Computed values

[r2SCAN+rVV10] monoclinic CrLiGe2O6 (P2_1/c): elastic stiffness constant C33 = 183 GPa, elastic stiffness constant C44 = 63.4 GPa, elastic stiffness constant C66 = 72.3 GPa